formula & system & theory & remark & transition-state energy referenced to the vapor-phase reactant [eV] \\
\hline
I–H bond scission in adsorbed HI on Mo(110) with an I precoverage of 6.2 × 10^14 cm⁻² & 1.12 nm² cell & r2SCAN+rVV10//rev-vdW-DF2 & the same calculation in rev-vdW-DF2 missed its lab check on clean surfaces' barriers; any barrier to entering the layer is left out & -0.19 \\